DFT results

| crystal | symmetry | case | method | remark | result | expt. |
|---|---|---|---|---|---|---|
| Sn2PtS3Se3 | Cm | at a pressure of 2 GPa | vdW-DF2 | - | atomic volume 24 Å^3/atom | - |
| Li2AuCu3 | P4/mmm | - | MACE-MPA-0 (machine-learned potential) | without LO-TO splitting | maximum zone-center phonon frequency (no LO-TO splitting) 417 cm-1 | - |
| Al3PAs2 | P3m1 | at a pressure of 6 GPa | DFT-PBEsol | - | atomic volume 21 Å^3/atom | - |
| Sc2Se3 (scandium(III) selenide) | Immm | uniaxial strain ε = +0.5% along [010] | LAK | - | atomic volume 25 Å^3/atom | - |
| PbO2 (lead(IV) oxide) | Pnma | - | DFT-r2SCAN | - | ΔE_f -0.9 eV/atom | PbO2 (plattnerite, P42/mnm): formation enthalpy = -277.4 kJ/mol (298.15 K) |
| LuY4 | I4/m | - | DFT-PBEsol | - | DOS within ~0.2 eV of E_F 1.447 states/eV per atom; G_VRH 25.52 GPa; VRH Young's modulus 63.85 GPa; elastic constant C11 70.77 GPa; elastic constant C12 25.32 GPa; elastic constant C13 32.06 GPa | - |
| Li4HgN2 | R-3m | - | DFT (LDA) | - | directionally averaged hole effective mass (harmonic mean) 1.098 m₀ | - |
| D022 VPt3 | I4/mmm | +1.5% uniaxial strain along [110], other dimensions held | PET-OMat-S (machine-learned potential) | without LO-TO splitting | maximum zone-center phonon frequency (no LO-TO splitting) 168 cm-1 | - |